Calculated properties

We ran r2SCAN ΔSCF on r2SCAN+rVV10 geometries on a surface Cu atom (bonded to H and 7 Cu; level with the adsorbate-free surface's top heavy atom; one of 2 alike) beside the adsorbed product of the step H2 → H* + H* (H2 dissociates at a bond to H) on bare (110)-oriented copper surface (adsorption density 0.93 nm⁻²) (remark: the product may have lower forms) and found that its Cu 2p3/2 BE (vs. E$_F$, one-point calibration to experiment) is 932.59 eV, its ΔBE(Cu 2p3/2) vs. the substrate peak is -0.21 eV, its Cu 2p3/2 initial-state shift vs. the substrate line is -0.27 eV and its Cu 2p3/2 XPS shift due to final-state effects, measured from the substrate's own peak is 0.06 eV.